VW2Cr3 (P4/mmm), (110) surface, 6.3 Å film | vdW-DF-cx | density of states within about 0.2 eV of the Fermi energy: 1.239 states/eV per atom
trilayer nickelate La-438, As atom occupying a Ni lattice site (As_Ni) (site 2 of 2), 1/6 substitution | DFT (PBEsol) | density of states within about 0.4 eV of the Fermi energy: 0.256 states/eV per atom | spin polarization ratio near the Fermi energy: -23.66 % | net magnetic moment of the simulation cell (spin only): 1.623 μ_B | maximum site-projected spin moment: 0.748 μ_B
Co₂ZnAl₃ (101) surface (P4/mmm), 10.9-Å-thick slab | optB86b-vdW | density of states within about 0.2 eV of the Fermi energy: 0.579 states/eV per atom | spin polarization ratio near the Fermi energy: -0.43 % | maximum site-projected spin moment: 0.459 μ_B
Te₂As₂Se, neutral Te antisite on the Se site (Te_Se) in a sheet, 60 atoms per supercell, pure elements as reference | DFT (PBEsol) | formation enthalpy: 0.44 eV
MgPbBr₄ (P2/m), 2D form, number of layers: 2 | HSE06+D3 | theoretical lowest direct band-gap energy E_dir: 4.551 eV | direction-averaged hole mass m_h (harmonic mean): 0.758 m0
Hg₃Zn₂Se₅ (Cm), neutral Hg vacancy (V_Hg) (site 1 of 3), 30 atoms per supercell, pure elements as reference | MS0 (remark: doubtful: it includes the strain energy of another functional's geometry) | formation enthalpy: 1.90 eV
Mg3Ir2PtIn3 (P-62m), (10-10) surface, 6.6 Å film | vdW-DF-C09 (remark: doubtful: it includes the strain energy of another functional's geometry) | surface energy: 1.62 J/m2
cubic perovskite strontium metasilicate, Se atom occupying an O lattice site (Se_O), 1/24 substitution | DFT (PBEsol) | substitution energy E_sub: 7.28 eV
In₃Al₃N₄P₂ (P1), S atom occupying a P lattice site (S_P) (next to 4 Al), 1/4 substitution | r2SCAN meta-GGA | lattice parameter along the a axis: 3.487 Å | unit cell dimension b: 5.860 Å | unit-cell edge length c: 9.522 Å | ⟨d⟩ from the doped site to its 4 NNs: 2.436 Å | ΔV_atom/V_atom: 0.684 %
Hf₃Si₂ (P4/mbm), Au atom occupying a Si lattice site (Au_Si), 1/12 substitution | r2SCAN meta-GGA | lattice parameter along the a axis: 7.036 Å | unit-cell edge length c: 3.656 Å | ⟨d⟩ from the doped site to its 9 NNs: 2.799 Å | ΔV_atom/V_atom: 1.168 %
Ag₇Cu (100) surface (Cmmm), 7.8-Å-thick slab | DFT-LDA (remark: doubtful: it includes the strain energy of another functional's geometry) | surface energy: 1.35 J/m2
Rb₂GeAs₂ (Ibam), neutral As vacancy (V_As), periodic cell with 30 atoms | HSE06 hybrid DFT | theoretical largest E_g near the Fermi energy: 0.807 eV | theoretical E_LUMO − E_HOMO: 0.807 eV | net magnetic moment of the simulation cell (spin only): 1 μ_B | maximum site-projected spin moment: 0.176 μ_B
Co₃NiAl₃ (R3m) | PET-OMat-S (machine-learned potential) | bulk modulus B: 139 GPa
Ba₃Sr₂Pt, (100)-cut slab, thickness ≈ 9 Å, indices referred to the ordered cell, Ca substituted for the outermost Ba | HSE06 hybrid DFT | E_vac − E_F: 2.81 eV
BaScAuTe₃ (Cmcm) | DFT (PBEsol) | mean atomic volume: 29.1 Å^3/atom
RbLaS₂ (R3̄m) | GW (G0W0@r2SCAN) | theoretical lowest direct band-gap energy E_dir: 4.152 eV